[PET-OMAD-S (machine-learned potential)] Sn3Ge3Si2 [R3m], neutral Si vacancy (site 2 of 2), 32-atom cell, from the pure elements (remark: doubtful: a label or description may not fit the structure that was computed): formation energy = 0.80 eV
[DFT-r2SCAN] orthorhombic HfAgAu3 [#38]: mean distance from Ag to its 10 nearest neighbours = 2.898 Å
[DFT-r2SCAN] tetragonal Cd2Sc3Ag [#123]: volume = 21.2 Å³ per atom
[DFT-r2SCAN] HfSSe, isolated sheet: ionization potential = 6.21 eV
[rVV10] orthorhombic GeSSe [#25], isolated sheet, 3-layer (remark: doubtful): work function = 4.57 eV
[DFT-PBEsol] orthorhombic AgAlSnSe4 [#74]: onset of strong absorption (10 per μm) = 1.615 eV, reflectance at 589 nm = 30.52 %, refractive index at 589 nm = 3.370, extinction coefficient at 589 nm = 0.552, refractive index at 193 nm = 1.677, extinction coefficient at 193 nm = 2.148
[AM05] hexagonal MgRh6SiAs3 [#187]: density of states within about 0.4 eV of the Fermi level = 0.465 states/eV per atom
[SevenNet-0 (machine-learned potential)] orthorhombic IrGaGe2 [#63]: volume = 17.1 Å³ per atom